DD-PBE0 on HSE06 geometries run on 4H-SiC in P63mc, Co on Si's site, 4H polytype, charge 0, spin 1/2, on the hexagonal site of Si, about Cs symmetry, nucleus: Si with 4 C at 1.88 to 1.90 Å, 3.06 Å from the atom with the most spin, mean of 4 alike (remark: may be spin-contaminated) finished: Voronoi atomic spin population ρ = 0.001 electrons
HSE06 run on Si, pair made of gold at a substitutional site and an interstitial hydrogen atom, charge 0, spin 1, about Cs symmetry, nucleus: Si with 4 Si at 2.35 to 2.36 Å, 3.77 Å from the atom with the most spin, mean of 2 alike (remark: the ground state is unsure) finished: Voronoi atomic spin population ρ = 0.039 electrons, spin-up minus spin-down s occupation in the atom's PAW sphere = 0.002 electrons, p-orbital spin population in the atom's PAW sphere = 0.013 electrons, d-orbital spin population in the atom's PAW sphere = 0.002 electrons